First-principles data

Calculations on the (100) face of Ag2CuSb (space group Pmn2_1) (9.2 Å thick film) with PET-OMat-S (machine-learned potential) yield a surface energy γ of 0.50 J/m².

Calculations on substitutional Y on the Ba site (Y_{Ba}) in Ba2NbRuO6 (space group Fm-3m) (1 in every 8 substituted) with r2SCAN meta-GGA (remark: doubtful) yield a density of states within about 0.4 eV of the Fermi energy of 0.243 states/eV per atom and a spin polarisation near the Fermi level of -82.99 %.

Calculations on a neutral native Ca interstitial (Ca_{i}) in α-CaF2 (calculated in a cell of 24 atoms) with DFT-LDA yield a maximum displacement of a host atom from its unrelaxed position of 0.279 angstrom.

With GGA-PBEsol, we obtain for the (11-20) surface of wurtzite GaAs (space group P63mc) (6.0 Å film) an average nearest-neighbour interatomic distance of 2.447 angstrom, a slab thickness between the outermost nuclei of 4.457 angstrom and a minimum nearest-neighbour distance of 2.426 angstrom.